Simulation summary

CaCdSe2 in P4/mmm by HLE17 -> calculated band gap 0.34 eV
AlTe in R3m, 4 GPa by rev-vdW-DF2 -> lowest zone-centre optic mode frequency (negative when imaginary) 50.97 cm^-1, average lattice thermal conductivity at room temperature 9.568 W m-1 K-1, basal-plane (⊥ c) lattice thermal conductivity at room temperature 11.69 W m-1 K-1, isotopically pure lattice thermal conductivity κ_pure at room temperature, averaged over x, y and z 10.19 W m-1 K-1